m-hafnia, iron at an interstitial site (Fe_i)
functional: r²SCAN with HSE06 band edges
remark: a lower state may be missing; less sure for a partly filled d or f shell; an unsure finite-size correction; the carriers may be the host's own; a charge may not be stable; the host's gap may be too narrow
transition level ε(3+/4+) measured from the VBM: 0.40 eV
transition level ε(3+/4+) measured down from the CBM: 5.28 eV

α-Al2O3 in R-3c, Cr on Al's site
functional: DFT-HSE06
remark: less sure for a partly filled d or f shell; the host's gap may be too narrow; this method missed its lab check
transition level ε(0/+) measured from the VBM: 1.49 eV
transition level ε(0/+) measured down from the CBM: 6.62 eV
transition level ε(-/0) measured from the VBM: 5.92 eV
transition level ε(-/0) measured down from the CBM: 2.19 eV
transition level ε(2-/-) measured from the VBM: 7.78 eV
transition level ε(2-/-) measured down from the CBM: 0.33 eV